{"compound": "a-InGaZnO4 (cooling rate 270 K/ps)", "system": "O atom (bonded to 2 In and 2 Ga at 1.87 to 2.28 Å), sample 7, generated by quenching, no defect introduced", "method": "r2SCAN with semicore states", "remark": "such values missed their lab check; a learned potential made the glass", "quadrupole coupling C_Q of ¹⁷O [MHz]": 3.16}